Computed values

Crystal, System, Theory, Remark, Result
"SiO2(101) (α-cristobalite, 4.9 single silanols/nm²)", "reaction O-SiH3* + H2Se → O-SiH2(SeH)* + H2 (co-reactant's ligand exchange; following O-H* + SiH3(NiPr2) → O-SiH3* + HNiPr2; the grafted Si is bonded to one O of the surface), 1.63 nm² surface cell", transition-state theory on RPBE//r2SCAN+rVV10, r2SCAN+rVV10 missed its lab check on barriers, log10 of the barrier-crossing rate in s⁻¹ per vacant site from the gas phase at 100 °C and 1 Torr -21.8; log10 of the barrier-crossing rate in s⁻¹ per vacant site from the gas phase at 200 °C and 1 Torr -17.0; log10 of the barrier-crossing rate in s⁻¹ per vacant site from the gas phase at 300 °C and 1 Torr -13.8; log10 of the barrier-crossing rate in s⁻¹ per vacant site from the gas phase at 400 °C and 1 Torr -11.5
"thermal ALD of CuAl on Al/Cu-terminated η2-CuAl(001) (axes b < c < a) from [Cu(iPr-amd)]2, then AlH3(N(CH3)3)", "doses: 10 Pa for 2 s then 100 Pa for 10 s, with 5 s purges, iPr-amd: N,N'-diisopropylacetamidinate", a mean-field microkinetic model on rev-vdW-DF2 (worse than guessing on published processes), "this model missed its lab check; growth from the precursor alone may be false; the precursor already loosens a ligand as it lands; the model has no sink for the precursor's carbon, so any that stays limits growth; the cycles deposit an excess of the co-reactant's metal, off the film's composition, with solid AlN favoured; the amount may depend on the film's assumed reach; the co-reactant alone keeps depositing its own metal", net number of Al atoms deposited per unit area per cycle at 400 °C 1.1e+07 atoms/nm²; net number of Cu atoms deposited per unit area per cycle at 400 °C 5.4 atoms/nm²